First-principles data

Calculations on C5H6CdCl3N3O2 (C2/c, no. 15) with r²SCAN+rVV10 yield a N–H nearest-neighbor distance of 1.02 Å, a C–H nearest-neighbor distance of 1.08 Å, an O–N nearest-neighbor distance of 1.23 Å, a C–N nearest-neighbor distance of 1.32 Å, a dNN(C–C) of 1.37 Å and a H–Cl nearest-neighbor distance of 2.17 Å.
With r²SCAN+rVV10 shifted to the HSE06 gap, we obtain for Tl2Sc2UTe6 (C2/m, no. 12) a refractive index at 589 nm approximately along c* of 3.40, an index of refraction at 589 nm along a principal axis tilted 45° from a of 3.56 and a refractive index at 589 nm in a direction 44° from the b axis of 3.75.